DFT results

r²SCAN run on SrAu2Ga2 intermetallic (I4/mmm, no. 139) finished: width of hyperbolic range = 0.00 eV, mean interband ε2 from 800 to 2500 nm = 29